Computed values

Task: estimate the rev-vdW-DF2 result for Al in place of one Mo atom 0.7 Å below the stepped Mo(321) surface (remark: this method missed its lab check on pure metals).
Answer: substitutional energy of Al at the Mo site (μ_Al and μ_Mo from the pure solids) -1.28 eV and segregation energy relative to the equivalent site 4.0 Å below the surface (negative if this site is favored) -0.80 eV

Task: estimate the PW6B95-D3(BJ)//ωB97X-D3(BJ) result for an intermediate of the gas-phase ligand exchange HfCl4 + Al(N(CH3)2)3 → Hf(N(CH3)2)Cl3 + Al(N(CH3)2)2Cl (total spin 0, having both the existing and the new bonds) (remark: not checked against measurements).
Answer: ΔH(298 K) relative to separated reactants -200.9 kJ/mol

Task: estimate the ωB97X-D3(BJ) result for gaseous RuCl2(OH)⁻ (quintet, anion of: dichloro(hydroxo)ruthenium).
Answer: Hirshfeld charge on Ru 0.31 e, min. signed Hirshfeld charge on one Cl atom -0.47 e, max. Hirshfeld charge on one Cl atom -0.46 e, Hirshfeld partial charge of the OH fragment -0.38 e, spin population (Hirshfeld) of the ruthenium atom 3.32 and minimum stockholder (Hirshfeld) spin population at an individual Cl atom 0.21

Q: What does ωB97X-D3(BJ) give for the entrance complex for the Zn(C2H4)(C2H5) + HCl abstraction channel of the gas-phase Cl + Zn(C2H5)2 reaction (2S+1 = 2)?
A: The length of the C–H bond that is cleaved in the reaction is 1.10 Å, the Mayer bond index of the C-H bond that the reaction cleaves is 0.96, the d(Cl–H) for the bond formed by the reaction is 3.18 Å and the Cl–H Mayer BO (bond made in the reaction) is 0.00.

Q: What does r²SCAN give for amorphous indium tin oxide with In:Sn = 9:1 (remark: a learned potential made the glass; not checked against measurements)?
A: The population of 3-fold O sites as a share of all O is 34 %, the population of 4-fold O sites as a share of all O is 66 % and the population of 5-fold O sites as a share of all O is 1 %.

Q: What does PBEsol on HSE06 geometries give for interstitial C (C(i)) in low quartz (SiO2) (charge +1, spin 1/2, about C1 symmetry, nucleus: O with 1 C at 1.17 Å, part of the defect and with the most spin) (remark: a lower, rearranged state exists)?
A: The isotropic ¹⁷O HFCC is -7.78 MHz, the anisotropic ¹⁷O hyperfine coupling constant b (A∥ = a + 2b) is -68.1 MHz, the ¹⁷O quadrupole coupling constant is -4.58 MHz and the integrated spin magnetization in the atom's Voronoi volume is 0.399 electrons.

Task: estimate the rev-vdW-DF2 result for an ordered monolayer of the sulfonic acid C10H5F17O3S (R-SO3H → RSO3* + ½ H2, R = 1H,1H,2H,2H-perfluorodecyl) on clean W(110) (molecular coverage 2.36 nm⁻², 1 per periodic cell) (remark: this kind of calculation missed its lab check).
Answer: ML thickness (top atom of uncoated substrate to top atom of film, leaving out H) 11.6 Å

Q: What does HSE06 ΔSCF on r2SCAN+rVV10 geometries give for an O atom (bonded to Mo, and to Mg of the surface; O-Mo 1.72 Å, O-surface Mg 2.13 Å) of intact adsorbed MoO2Cl2 on bare MgO(100) (coverage 0.71 per nm²) (remark: not checked against measurements; a bond of the surface opens; less sure, as electrons probably drifted into a level that the hole pulls down)?
A: The O 1s core-level shift with respect to Mo-bound O in gaseous MoO2Cl2 is -3.07 eV.